First-principles data

Formula & Symmetry & Case & Theory & Remark & Result & expt. \\
\hline
hexagonal WO3 & P6/mmm & Si substituting for O (site 1 of 2), 11.1% Si & TM & - & total spin moment m$_s$ of the cell 0.073 μ_B; maximum site-projected spin moment 0.052 μ_B & - \\
hexagonal Ni$_5$Al (10$\bar{1}$0) surface & No. 189 & 11.2 Å thick & LDA & doubtful: it includes the strain energy of another functional's geometry & surface energy 3.37 J/m2 & - \\
monoclinic iridium diphosphide (IrP$_2$) & No. 14 & (010)-oriented surface, 14.5 Å thick & r2SCAN & - & electron affinity χ 5.09 eV & - \\
hexagonal lanthanum yttrium oxide (LaYO$_3$) & No. 191 & (10$\bar{1}$1)-oriented surface, 4.0 Å thick & HSE06 & - & mean nearest-neighbour (NN) spacing 2.159 angstrom; film thickness t from the outermost nuclear positions 2.509 angstrom; separation of the closest pair of atoms 2.136 angstrom & - \\
IrIn2O6 & P42/mnm & (001) surface, 19.7 Å film & LDA & - & mean density of states in a window of roughly ±0.2 eV centred on E$_F$ 0.638 states/eV per atom; maximum site-projected spin moment 0.001 μ_B & - \\
monoclinic germanium ditelluride (GeTe$_2$) & No. 15 & - & HSE06 & - & calculated electronic band gap 0.43 eV & GeTe2 (amorphous): optical gap 0.85 eV (film, as-deposited, 100 nm thick, Tauc plot) \\
monoclinic FePdNi$_4$ (110) surface & No. 12 & 12.8 Å thick & PBEsol & - & work function φ 4.81 eV & - \\
CaPd2GeSi & I4mm & (100) surface, 4.2 Å film & PBEsol & - & work function φ 4.02 eV & - \\